At the RPBE level, Cu segregant at the Σ3 (112)[1-10] STGB in bcc Mo (one solute atom per 0.73 nm²) (remark: the same calculation in r2SCAN missed its lab check) shows a segregation energy from a substitutional site in bulk Mo (negative if bound) (most stable site) of -0.28 eV.